[PBEsol] BiZn2Sr2AsF2 (space group Imma, orthorhombic) (remark: doubtful: the cell and its end members may not have kept one structure): mixing energy relative to SrZnBiF and SrZnAsF in the P4/nmm structure = 17.74 meV atom⁻¹